Simulation summary

ZrPd$_{2}$Al$_{5}$, (100) film, ~10 Å thick, indexed on the ordered crystal's axes, outermost Al replaced by Ga by r2SCAN → density of states within about 0.2 eV of the Fermi energy 0.366 states/eV per atom
ZrMoN (P4/nmm, #129), (100) face, thickness t = 8.0 Å by PBEsol → density of states within about 0.2 eV of the Fermi energy 0.723 states/eV per atom
BaPdAg$_{2}$ (R$\bar{3}$m, #166), (10$\bar{1}$0) face, thickness t = 8.0 Å by PBEsol → density of states within about 0.2 eV of the Fermi energy 0.356 states/eV per atom
ScZr$_{5}$Ru$_{4}$ (P4/mmm, #123), (101) face, thickness t = 12.7 Å by HSE06 → density of states within about 0.2 eV of the Fermi energy 0.562 states/eV per atom
Sr$_{3}$Cu$_{4}$Al$_{2}$ (C2/m, #12), (110) face, thickness t = 8.0 Å by HSE06 → density of states within about 0.2 eV of the Fermi energy 0.534 states/eV per atom
CoNi, (001) film, ~8 Å thick ({10-11} of the parent hexagonal lattice) by vdW-DF → density of states within about 0.2 eV of the Fermi energy 1.203 states/eV per atom, degree of spin polarisation around E$_{F}$ -74.66 %, highest spin magnetic moment among all atomic sites 1.720 Bohr magnetons
KLaNb$_{2}$O$_{6}$ (I$\bar{4}$2m, #121), (100) face, thickness t = 5.6 Å by r2SCAN → density of states within about 0.2 eV of the Fermi energy 0.516 states/eV per atom
Ti$_{3}$MoCo$_{2}$ (P4/mmm, #123) by r2SCAN → density of states within about 0.2 eV of the Fermi energy 0.857 states/eV per atom
MgTaNi2 (P4/mmm), (110) surface, 4.3 Å film by PBEsol → density of states within about 0.2 eV of the Fermi energy 0.785 states/eV per atom
Ti2PdN (R-3m), (11-20) surface, 7.3 Å film by r2SCAN → density of states within about 0.2 eV of the Fermi energy 0.694 states/eV per atom
CaZn (Pm$\bar{3}$m, #221) by optB86b-vdW → density of states within about 0.2 eV of the Fermi energy 0.682 states/eV per atom, mean Fermi velocity ⟨v$_{F}$⟩ 6.120 10⁵ m/s
Sc$_{4}$PdIn$_{3}$ (P4/mmm, #123), (110) face, thickness t = 7.0 Å by r2SCAN+D3(BJ) → density of states within about 0.2 eV of the Fermi energy 0.834 states/eV per atom
Fe$_{2}$CoPt$_{3}$ (P2/m, #10), (001) face, thickness t = 13.0 Å by HISS → density of states within about 0.2 eV of the Fermi energy 0.330 states/eV per atom, degree of spin polarisation around E$_{F}$ -28.93 %, highest spin magnetic moment among all atomic sites 3.515 Bohr magnetons
Mg8Pt2Ni (C2/m), (110) surface, 8.5 Å film by PBEsol → density of states within about 0.2 eV of the Fermi energy 0.430 states/eV per atom
K2N2Cl (C2/m), (010) surface, 12.6 Å film by r2SCAN → density of states within about 0.2 eV of the Fermi energy 0.546 states/eV per atom
Rh$_{2}$NiZn$_{3}$ (P$\bar{3}$m1, #164), (10$\bar{1}$0) face, thickness t = 10.8 Å by BEEF-vdW → density of states within about 0.2 eV of the Fermi energy 0.703 states/eV per atom
La$_{5}$Ag$_{3}$ (P4/mmm, #123), (110) face, thickness t = 10.6 Å by vdW-DF2 → density of states within about 0.2 eV of the Fermi energy 1.301 states/eV per atom
LaIr$_{2}$Al$_{3}$ (Cmcm, #63), (110) face, thickness t = 18.5 Å by N12 → density of states within about 0.2 eV of the Fermi energy 0.541 states/eV per atom
VWPd4 (P4/mmm) by PBEsol → density of states within about 0.2 eV of the Fermi energy 0.852 states/eV per atom, VRH shear modulus G 93.42 GPa, Young's modulus E in the Hill approximation 246.3 GPa, C$_{11}$ 400.6 GPa, C$_{12}$ 99.74 GPa, C$_{13}$ 178.1 GPa
MoVSe$_{2}$Te$_{2}$ (Pm, #6), sheet, 3 layers thick by HSE06 → density of states within about 0.2 eV of the Fermi energy 0.146 states/eV per atom, degree of spin polarisation around E$_{F}$ -57.72 %, highest spin magnetic moment among all atomic sites 1.543 Bohr magnetons
ZrV3C4 (R-3m), (11-20) surface, 4.5 Å film by HSE06 → density of states within about 0.2 eV of the Fermi energy 0.337 states/eV per atom
Mg4La2AuAg (Amm2), (110) surface, 8.0 Å film by r2SCAN → density of states within about 0.2 eV of the Fermi energy 0.749 states/eV per atom
Mg$_{2}$ZnSi (Amm2, #38), (010) face, thickness t = 11.7 Å by MS-PBEl → density of states within about 0.2 eV of the Fermi energy 0.343 states/eV per atom
HfTi$_{4}$C$_{2}$N$_{3}$ (I4mm, #107) by HISS → density of states within about 0.2 eV of the Fermi energy 0.247 states/eV per atom